Calculated properties

Formula; Space group; Case; Method; Remark; Substitution energy [eV]
LaY2Pd9; P4/mmm; Lu substituting for Y, 1 in 4; PET-OMAD-S (machine-learned potential); -; 0.38
trigonal HgPSb; P3m1, trigonal; point defect Ge_Sb, 1 of 9 replaced; LDA; doubtful: it includes the strain energy of another functional's geometry; -0.05
monoclinic As4Ga3In3Sb2; Pm, monoclinic; point defect Te_As (site 4 of 4), 1 of 8 replaced; LDA; doubtful; 0.18
orthorhombic CoGe4Ni; Fmmm, orthorhombic; point defect Sn_Ge, 1 of 16 replaced; BEEF-vdW; doubtful: it includes the strain energy of another functional's geometry; 0.31
tetragonal FeNiPt2; P4mm, tetragonal; point defect Zn_Fe, 1 of 8 replaced; optPBE-vdW; doubtful: it includes the strain energy of another functional's geometry; -0.34
orthorhombic Cd3SSe3Zn; Amm2, orthorhombic; point defect Cu_Zn, 1 of 4 replaced; PBEsol; -; 1.62
rhombohedral B2CdGeO6; R-3, rhombohedral; point defect Bi_Cd, 1 of 4 replaced; LAK; doubtful: it includes the strain energy of another functional's geometry; 3.32
monoclinic Cu5Si (pentacopper silicide); Cm, monoclinic; point defect Zn_Si, 1 of 6 replaced; r²SCAN; -; -0.25
trigonal ordered Ta0.25Nb1.75N; P3m1, trigonal; point defect C_N (site 2 of 4), 1 of 16 replaced; HSE06; -; 0.43
TiTaCo3Cu; R3m; Zr substituting for Ti, 1 in 4; optB88-vdW; doubtful: it includes the strain energy of another functional's geometry; -0.09
trigonal As2CaNi2Y; P-3m1, trigonal; point defect Na_Ca, 1 of 4 replaced; PBEsol; -; 1.88
orthorhombic CrAs2 (chromium diarsenide); Pnn2, orthorhombic; point defect Ge_As, 1 of 24 replaced; HSE06; doubtful: it includes the strain energy of another functional's geometry; 0.86
rhombohedral GeSSc2; R-3m, rhombohedral; point defect Cl_S, 1 of 7 replaced; HSE06; -; 0.98
Pt3Al; P4/mbm; Ga substituting for Pt (site 2 of 3), 1 in 24; HSE06; -; -1.04
orthorhombic Ni3RhY4; Pmm2, orthorhombic; point defect Fe_Ni (site 1 of 3), 1 of 12 replaced; PET-OMat-S (machine-learned potential); -; 1.15
RbNaPb2As2; P3m1; Bi substituting for Pb (site 2 of 2), 1 in 8; PET-OMAD-S (machine-learned potential); -; 0.33